Compound & System & Functional & Remark & ¹⁷O quadrupolar coupling constant C_Q [MHz] & Asymmetry parameter η of the electric field gradient tensor \\
\hline
amorphous InGaZnO4 of low density (5.24 g/cm³) & O atom (bonded to 2 In and 1 Zn; 3.41 Å from the defect) at an O vacancy holding one H (charge -1; as H on metal; the missing O was bonded to 1 In, 1 Ga and 1 Zn; nearest metals In at 1.5 Å, Ga at 1.7 Å, Zn at 1.9 Å, Zn at 3.4 Å and Zn at 3.4 Å) & DFT (r2SCAN) & such values missed their lab check; a learned potential made the glass; metals trap two of the electrons, and in HSE06 such forms are almost never as stable as charge +1 & 4.83 & 0.28 \\